DFT results

aluminium nitride (AlN), scandium–nitrogen complex (Sc_Al–N_i), charge 0, spin 1/2, about Cs symmetry, nucleus: Al with 4 N at 1.87 to 1.90 Å, 4.49 Å from the atom with the most spin, mean of 2 alike | r2SCAN on HSE06 geometries | ²⁷Al CQ: 2.08 MHz | spin density integrated over the atom's Voronoi cell: 0.006 electrons